Crystal & Space group & System & Method & Remark & Result \\
\hline
Ta & Im-3m & interstitial N at the 1/2⟨111⟩ 71° mixed dislocation, Burgers vector 1/2⟨111⟩, line along ⟨111⟩, glide plane (110), one defect per 8.5 Å of line & RPBE on PBEsol geometries & the same calculation in r2SCAN missed its lab check & binding energy to the dislocation (positive if they attract) 0.30 eV \\
gallium phosphide & F-43m, no. 216 & substitutional Si on the Ga site at the P-core undissociated 60° dislocation, Burgers vector 1/2⟨110⟩, line along ⟨110⟩, glide plane (111), core structure: glide set, with a 5/7 ring and a single period, one defect per 15.4 Å of line & DFT-r2SCAN & this method missed its lab check in Si; includes the potential of a charged line, which depends on the cell & binding energy to the dislocation (positive if they attract, Fermi level 0.38 eV above the valence band) 0.60 eV; binding energy to the dislocation (positive if they attract, Fermi level 1.11 eV above the valence band) 0.60 eV \\
platinum & Fm-3m, no. 225 & Pt-site Hf impurity at the edge dislocation (b = 1/2⟨110⟩), 1/2⟨110⟩(111) slip system, dislocation line along ⟨112⟩, one defect every 9.6 Å along the dislocation & RPBE on PBEsol geometries & the same calculation in r2SCAN missed its lab check in other metals & binding energy to the dislocation (positive if they attract) 0.34 eV \\
germanium & Fd-3m, no. 227 & interstitial palladium atom at a 90° Shockley partial dislocation, Burgers vector 1/6⟨112⟩, line along ⟨110⟩, glide plane (111), core structure: glide set, with the double-period reconstruction, one defect per 16.1 Å of line & HSE06 on r2SCAN geometries & the same calculation in r2SCAN missed its lab check in Si; an electronic state is unsure & binding energy to the dislocation (positive if they attract, charge 0) 0.84 eV \\
InP & F-43m & Ti on In's site at the In core of the 90° Shockley partial, Burgers vector 1/6⟨112⟩, line along ⟨110⟩, glide plane (111), core structure: glide set, with the double-period reconstruction, one defect per 16.7 Å of line & HSE06 on r2SCAN geometries & the same calculation in r2SCAN missed its lab check in Si; includes the potential of a charged line, which depends on the cell & binding energy to the dislocation (positive if they attract, Fermi level 64% of the way up the gap, charge +1 at the core and 0 in the bulk) 0.36 eV; binding energy to the dislocation (positive if they attract, charge +1) 0.64 eV \\
C & Fd-3m & Co on C's site at the Lomer edge dislocation, Burgers vector 1/2⟨110⟩, line along ⟨110⟩, glide plane (001), core structure: 5/7 ring, one defect per 10.1 Å of line & HSE06 on r2SCAN geometries & the same calculation in r2SCAN missed its lab check in Si; the crystal between the cell's cores is strongly sheared & binding energy to the dislocation (positive if they attract, Fermi level 0.03 eV above the valence band) 3.41 eV; binding energy to the dislocation (positive if they attract, Fermi level 4.49 eV above the valence band) 6.36 eV \\
silicon carbide & F-43m, no. 216 & interstitial C at the C core of the 90° Shockley partial, Burgers vector 1/6⟨112⟩, line along ⟨110⟩, glide plane (111), core structure: glide set, with the double-period reconstruction, one defect per 12.3 Å of line & HSE06 on r2SCAN geometries & the same calculation in r2SCAN missed its lab check in Si & binding energy to the dislocation (positive if they attract, Fermi level at mid-gap, charge 0 at the core and +1 in the bulk) 5.05 eV; binding energy to the dislocation (positive if they attract, charge +1) 4.77 eV; binding energy to the dislocation (positive if they attract, charge 0) 5.67 eV \\
Nb & Im-3m & Si on Nb's site at the 1/2⟨111⟩ 71° mixed dislocation, Burgers vector 1/2⟨111⟩, line along ⟨111⟩, glide plane (110), one defect per 8.5 Å of line & r2SCAN on PBEsol geometries & this method missed its lab check in other metals & binding energy to the dislocation (positive if they attract) 0.81 eV \\
Si & Fd-3m & Re on Si's site at the 30° Shockley partial, Burgers vector 1/6⟨112⟩, line along ⟨110⟩, glide plane (111), core structure: glide set, with its core atoms paired along the line, one defect per 15.4 Å of line & HSE06 on r2SCAN geometries & the same calculation in r2SCAN missed its lab check & binding energy to the dislocation (positive if they attract, charge -1) 0.46 eV; binding energy to the dislocation (positive if they attract, charge 0) 0.47 eV \\
AlAs & F-43m & Mn on Al's site at the As core of the 30° Shockley partial, Burgers vector 1/6⟨112⟩, line along ⟨110⟩, glide plane (111), core structure: glide set, with its core atoms paired along the line, one defect per 16.1 Å of line & HSE06 on r2SCAN geometries & the same calculation in r2SCAN missed its lab check in Si; includes the potential of a charged line, which depends on the cell & binding energy to the dislocation (positive if they attract, charge -1) 0.56 eV \\
boron arsenide & F-43m, no. 216 & Li_i at the 90° B-core Shockley partial, Burgers vector 1/6⟨112⟩, line along ⟨110⟩, glide plane (111), core structure: glide set, with the double-period reconstruction, one defect per 13.5 Å of line & HSE06 on r2SCAN geometries & the same calculation in r2SCAN missed its lab check in Si; includes the potential of a charged line, which depends on the cell & binding energy to the dislocation (positive if they attract, Fermi level 0.13 eV above the valence band) 1.03 eV; binding energy to the dislocation (positive if they attract, Fermi level 0.98 eV above the valence band) 1.03 eV \\
zinc oxide & P6_3mc, no. 186 & Sn substituting for Zn at a c-type threading screw dislocation (TSD), b = [0001], line direction [0001], lowest-energy core found, one defect every 10.4 Å along the line & DFT-r2SCAN & this method missed its lab check in Si; the core shifts or is rebuilt, so it depends on the defects' spacing & binding energy to the dislocation (positive if they attract, charge +2) 1.19 eV \\
aluminum & Fm-3m, no. 225 & In_Al at the 60° 1/2⟨110⟩ dislocation, 1/2⟨110⟩(111) slip system, dislocation line along ⟨110⟩, one defect every 8.5 Å along the dislocation & r2SCAN on PBEsol geometries & this method missed its lab check & binding energy to the dislocation (positive if they attract) 0.41 eV \\
aluminum antimonide & F-43m, no. 216 & O_Sb at the Sb core of the 90° Shockley partial dislocation, Burgers vector 1/6⟨112⟩, line along ⟨110⟩, glide plane (111), core structure: glide set, with the double-period reconstruction, one defect per 17.5 Å of line & DFT-r2SCAN & this method missed its lab check in Si; includes the potential of a charged line, which depends on the cell & binding energy to the dislocation (positive if they attract, Fermi level 0.31 eV above the valence band) 1.96 eV; binding energy to the dislocation (positive if they attract, Fermi level 0.77 eV above the valence band) 2.40 eV \\
AlN & P63mc & Si on Al's site at the perfect basal screw dislocation, Burgers vector 1/3⟨11-20⟩, line along ⟨11-20⟩, core structure: shuffle set, in the middle of a six-membered ring, one defect per 12.4 Å of line & HSE06 on r2SCAN geometries & the same calculation in r2SCAN missed its lab check in Si & binding energy to the dislocation (positive if they attract, charge +1) 0.13 eV \\
ZnS & F-43m & Li on Zn's site at the S core of the 30° Shockley partial, Burgers vector 1/6⟨112⟩, line along ⟨110⟩, glide plane (111), core structure: glide set, unreconstructed, one defect per 15.2 Å of line & DFT-r2SCAN & this method missed its lab check in Si; the clean core has a lower form, which was corrected for; includes the potential of a charged line, which depends on the cell & binding energy to the dislocation (positive if they attract, Fermi level 0.99 eV above the valence band) 0.42 eV; binding energy to the dislocation (positive if they attract, Fermi level 2.47 eV above the valence band) -0.17 eV \\
gallium arsenide & F-43m, no. 216 & substitutional Sn on the Ga site at the As-core undissociated 60° dislocation, Burgers vector 1/2⟨110⟩, line along ⟨110⟩, glide plane (111), core structure: glide set, with a 5/7 ring and a single period, one defect per 16.0 Å of line & HSE06 on r2SCAN geometries & the same calculation in r2SCAN missed its lab check in Si; includes the potential of a charged line, which depends on the cell & binding energy to the dislocation (positive if they attract, Fermi level 0.17 eV above the valence band) 0.25 eV; binding energy to the dislocation (positive if they attract, Fermi level 1.08 eV above the valence band) 0.30 eV \\
gallium nitride & P6_3mc, no. 186 & Na interstitial at a threading edge dislocation, Burgers vector 1/3⟨11-20⟩, line along [0001], glide plane (1-100), core structure: 8 ring, one defect per 10.4 Å of line & dielectric-dependent r2SCAN hybrid on r2SCAN geometries & the same calculation in r2SCAN missed its lab check in Si; the clean core has a lower form, which was corrected for; the core shifts or is rebuilt, so it depends on the defects' spacing & binding energy to the dislocation (positive if they attract, charge +1) 3.93 eV \\
Mo & Im-3m & interstitial Cl at the ⟨100⟩ edge dislocation, Burgers vector ⟨100⟩, line along ⟨011⟩, glide plane (011), one defect per 8.9 Å of line & DFT-PBEsol & the same calculation in r2SCAN missed its lab check in other metals & binding energy to the dislocation (positive if they attract) 6.43 eV \\
gallium antimonide & F-43m, no. 216 & Be_i at the 30° Ga-core Shockley partial, Burgers vector 1/6⟨112⟩, line along ⟨110⟩, glide plane (111), core structure: glide set, with its core atoms paired along the line, one defect per 17.3 Å of line & HSE06 on r2SCAN geometries & the same calculation in r2SCAN missed its lab check in Si; an electronic state is unsure & binding energy to the dislocation (positive if they attract, Fermi level 0.1 eV above the valence band) 1.12 eV; binding energy to the dislocation (positive if they attract, Fermi level 0.69 eV above the valence band) 0.82 eV \\
cadmium telluride & F-43m, no. 216 & Na_i at the Cd-core interstitial-type Frank partial, b = 1/3⟨111⟩, ξ = ⟨110⟩, SF plane (111), best core geometry from the search, supercell length 18.5 Å per defect along the line & dielectric-dependent r2SCAN hybrid on r2SCAN geometries & the same calculation in r2SCAN missed its lab check in Si; the core shifts or is rebuilt, so it depends on the defects' spacing; includes the potential of a charged line, which depends on the cell & binding energy to the dislocation (positive if they attract, charge +1) 0.51 eV \\
ruthenium & P6_3/mmc, no. 194 & Pd replacing Ru at the 1/3⟨11-20⟩(0001) edge dislocation, Burgers vector b = 1/3⟨11-20⟩, dislocation line ∥ ⟨1-100⟩, glide plane (0001), defect spacing along the line 9.3 Å & RPBE on PBEsol geometries & the same calculation in r2SCAN missed its lab check in other metals & binding energy to the dislocation (positive if they attract) 0.83 eV \\
cobalt & P6_3/mmc, no. 194 & boron interstitial at an ⟨a⟩ edge dislocation with {10-10} glide plane, b = 1/3⟨11-20⟩, line direction [0001], slip plane (1-100), one defect per 8.2 Å of dislocation line & RPBE & the same calculation in r2SCAN missed its lab check in other metals & binding energy to the dislocation (positive if they attract) 1.08 eV \\
boron phosphide & F-43m, no. 216 & Mn_B at the B core of the 30° Shockley partial dislocation, Burgers vector 1/6⟨112⟩, line along ⟨110⟩, glide plane (111), core structure: glide set, with its core atoms paired along the line, one defect per 12.8 Å of line & HSE06 on r2SCAN geometries & the same calculation in r2SCAN missed its lab check in Si & binding energy to the dislocation (positive if they attract, Fermi level 0.16 eV above the valence band) 2.38 eV; binding energy to the dislocation (positive if they attract, Fermi level 1.69 eV above the valence band) 1.09 eV \\
boron nitride & F-43m, no. 216 & Be replacing B at a full screw dislocation, Burgers vector 1/2⟨110⟩, line along ⟨110⟩, lowest-energy core found, one defect per 10.2 Å of dislocation line & DFT-r2SCAN & this method missed its lab check in Si & binding energy to the dislocation (positive if they attract, charge -1) 0.71 eV \\